According to HISS, a two-dimensional crystal of La₂GeI₂ in R3̄m (3 monolayers) has a calculated band gap of 0.8 eV. At the SOGGA level, Cd substituting for Au in LaPdAuIn in R3m (1 in 8) shows a density of states within about 0.4 eV of the Fermi level of 0.555 states/eV per atom.